- substitutional Ni on the Al site at the NiAl(110)/Ru(0001) coincidence interface, most stable site, one antisite atom per 0.93 nm², matched at 8:15 surface cells, rotated by 30°, Ru strained by -0.2% and -2.2%: DFT (r2SCAN) (remark: an idealized interface, with no sites tried inside the Ru) shortest Ni-Ni distance from the antisite atom 2.50 Å, shortest Ni-Al distance from the antisite atom 2.56 Å, Bader charge of the Ni antisite atom -0.37 e, Voronoi volume of the Ni antisite atom 11.8 Å³